| crystal | theory | remark | Ea relative to separately adsorbed reactants [eV] |
|---|---|---|---|
| reaction (CH₃)₃CN* + O* → CH₃C(CH₂)(CH₃)N* + OH* on the Mo(111) surface | RPBE//rev-vdW-DF2 | - | 1.02 |
| the reaction SiF* + H* → HF* + Si* on Ir(211) | optB88-vdW//rev-vdW-DF2 | the same calculation in rev-vdW-DF2 missed its lab check | 2.18 |
| *TaNF₃ + *H → *TaNF₂ + *HF step over N-terminated ε-phase TaN(101̄1) | r2SCAN+rVV10//rev-vdW-DF2 | the same calculation in rev-vdW-DF2 missed its lab check; freeing the products takes more than this barrier; probably too high; only an estimate, as no saddle converged; a reactant or product has no intact minimum | 2.66 |
| elementary step TiHI₃(ads) + H(ads) → TiI₃(ads) + H₂(ads) on the Al-terminated (110) surface of Al₃Ti | r2SCAN+rVV10//rev-vdW-DF2 | the same calculation in rev-vdW-DF2 missed its lab check; may include the slab's own magnetism; the saddle is only one stage's, and another may be higher; DFT didn't follow the whole path | 0.78 |